DFT results

| Crystal | Space group | Method | Formation energy [eV per atom] |
|---|---|---|---|
| C14H22N2Sn | Cmcm | r2SCAN+rVV10 | -0.09 |